| compound | space group | method | first-neighbor distance r(Sr–N) [Å] | first-neighbor distance r(Sr–Cl) [Å] |
|---|---|---|---|---|
| Sr4N2Cl | R-3m | r²SCAN+rVV10 | 2.59 | 3.10 |